Calculated properties

| Compound | Case | Method | Remark | Result |
|---|---|---|---|---|
| V_O–S complex near the a-La$_2$O$_3$/a-SiO$_2$ interface | z = 1.8 Å into amorphous La$_2$O$_3$, with z = 0 at interface 1 | hybrid DFT (HSE06) | one site in one model; the defect moves or rebonds away from this site; a lower structure may be missing; the passivant doesn't stay bonded at the defect; includes a wider rearrangement of the stack; an unsure charge correction; its depth differs with its charge; not checked against measurements | passivation reaction energy (negative if exothermic) exchanging atoms with orthorhombic S8 (Fermi level at mid-gap of amorphous La2O3) -1.21 eV; passivation reaction energy (negative if exothermic) from H2S, releasing H2 (Fermi level at mid-gap of amorphous La2O3) -0.78 eV |
| V_O–S complex near the a-SiO$_2$/a-InGaZnO$_4$ interface | z = 6.4 Å into amorphous InGaZnO$_4$, with z = 0 at interface 1 | HISS | one site in one model; a nearby site is lower; a lower state of another sort isn't counted; a lower structure may be missing; the passivant doesn't stay bonded at the defect; includes a wider rearrangement of the stack; an unsure charge correction; not checked against measurements | passivation reaction energy (negative if exothermic) exchanging atoms with orthorhombic S8 (Fermi level at mid-gap of amorphous InGaZnO4) -3.19 eV; passivation reaction energy (negative if exothermic) from H2S, releasing H2 (Fermi level at mid-gap of amorphous InGaZnO4) -2.69 eV |
| V_O–S complex near the a-HfO$_2$/a-InGaZnO$_4$ interface | z = 0.8 Å into amorphous InGaZnO$_4$, with z = 0 at interface 1 | HISS | one site in one model; a nearby site is lower; a lower state of another sort isn't counted; includes a wider rearrangement of the stack; a lower structure may be missing; the passivant doesn't stay bonded at the defect; an unsure charge correction; not checked against measurements | passivation reaction energy (negative if exothermic) exchanging atoms with orthorhombic S8 (Fermi level at mid-gap of amorphous InGaZnO4) -3.02 eV; passivation reaction energy (negative if exothermic) from H2S, releasing H2 (Fermi level at mid-gap of amorphous InGaZnO4) -2.52 eV |
| a regular C-C bond with added S near the interface of SiO2 on the polar faces of 4H-SiC (model 4) | 1.1 Å into the 4H-SiC from interface 1, the Si face, (0001), of 4H-SiC against SiO2 | DFT (r2SCAN) | one site in one model; the defect moves or rebonds away from this site; not checked against measurements | passivation reaction energy (negative if exothermic) exchanging atoms with orthorhombic S8 (Fermi level at mid-gap of 4H-SiC) 1.29 eV; passivation reaction energy (negative if exothermic) from H2S, releasing H2 (Fermi level at mid-gap of 4H-SiC) 1.57 eV |
| SiO$_2$ on fully strained Si$_{0.75}$Ge$_{0.25}$(001) (a$_∥$ = a_Si) | Si dangling bond (backed by two Si and one Ge, a model of the Pb1 centre) with added S near the interface, distance from interface 1 into the Si$_{0.75}$Ge$_{0.25}$: 1.0 Å | HISS | one site in one model; the site was built around H, so may be tight; a lower structure may be missing; the passivant also bonds to other atoms; its rebonding leaves an atom further out short of a bond; its depth differs with its charge; not checked against measurements | passivation reaction energy (negative if exothermic) exchanging atoms with orthorhombic S8 (Fermi level at mid-gap of Si0.75Ge0.25) -1.44 eV; passivation reaction energy (negative if exothermic) from H2S, releasing H2 (Fermi level at mid-gap of Si0.75Ge0.25) -0.95 eV |